{"compound": "TlCr₃O₈", "space_group": "P3̄", "method": "r2SCAN+U", "formation enthalpy [eV per atom]": -1.76}
{"compound": "VCr₇", "space_group": "I4/mmm", "method": "r²SCAN", "formation enthalpy [eV per atom]": 0.01}
{"compound": "Ce₂RhIn₈", "space_group": "P4/mmm", "method": "r²SCAN", "formation enthalpy [eV per atom]": -0.57}
{"compound": "SrNbVO₆", "space_group": "P3", "method": "r²SCAN", "formation enthalpy [eV per atom]": -2.94}
{"compound": "NaAg₃TiS₄", "space_group": "P4̄3m", "method": "r²SCAN", "formation enthalpy [eV per atom]": -0.83}
{"compound": "Ti₆Zn₅In", "space_group": "Immm", "method": "r²SCAN", "formation enthalpy [eV per atom]": -0.26}
{"compound": "MnAsO₄", "space_group": "Cmmm", "method": "r2SCAN+U", "formation enthalpy [eV per atom]": -1.67}
{"compound": "RhCu₄Au₃", "space_group": "I4/mmm", "method": "r²SCAN", "formation enthalpy [eV per atom]": -0.03}